Simulation summary

| Crystal | Space group | Case | Functional | Remark | Result |
|---|---|---|---|---|---|
| NbMo2S6 | Cm | - | GFN1-xTB (tight binding) | - | DOS within ~0.4 eV of EF 0.510 states/eV per atom |
| PdNiGeSi | Pm | substitutional Bi impurity at the Ge site (next to 2 Ge, 2 Ni and 4 Pd), 1 in 8 | revPBE | - | DOS within ~0.4 eV of EF 0.315 states/eV per atom |
| RhCo | P-6m2 | substitutional Ni impurity at the Co site, under +2% of biaxial strain in the (0001) plane, 8.33% Ni | GGA-PBEsol | - | DOS within ~0.4 eV of EF 1.243 states/eV per atom; spin polarisation in the vicinity of the Fermi level -10.17 %; net spin magnetisation per cell 28.34 μB; highest spin magnetic moment among all atomic sites 1.952 μB |
| HfAl | P4/mmm | substitutional Nb impurity at the Hf site, 6.25% Nb | r²SCAN | - | DOS within ~0.4 eV of EF 0.627 states/eV per atom |
| vulcanite CuTe | - | substitutional Bi impurity at the Te site, 6.25% Bi | PBE+D3(BJ) | - | DOS within ~0.4 eV of EF 0.360 states/eV per atom |
| AlCu | R-3m | neutral Al vacancy, 32-atom cell | GGA-PBEsol | doubtful: the k-mesh, or the interpolation on it, may be too coarse | DOS within ~0.4 eV of EF 0.342 states/eV per atom |
| VCo4Ni3Si4 | Pm | substitutional Cu impurity at the Co site (site 4 of 4), 25% Cu | GGA-PBEsol | - | DOS within ~0.4 eV of EF 0.746 states/eV per atom; spin polarisation in the vicinity of the Fermi level -2.00 %; net spin magnetisation per cell 1.097 μB; highest spin magnetic moment among all atomic sites 0.337 μB |
| Hf2Zr3VN6 | C2 | - | GGA-PBE | - | DOS within ~0.4 eV of EF 0.383 states/eV per atom |
| Ga3AsSb2 | P3m1 | neutral Sb antisite on the As site, 24-atom cell | GGA-PBE | doubtful | DOS within ~0.4 eV of EF 0.051 states/eV per atom |
| Pt | - | - | GGA-PBEsol | - | DOS within ~0.4 eV of EF 1.504 states/eV per atom |
| TaNbN | P31m | neutral O interstitial defect, 27-atom cell | r²SCAN | - | DOS within ~0.4 eV of EF 0.386 states/eV per atom |
| Ta2BP | R-3m | neutral O interstitial defect, 28-atom cell | GGA-PBEsol | - | DOS within ~0.4 eV of EF 0.352 states/eV per atom |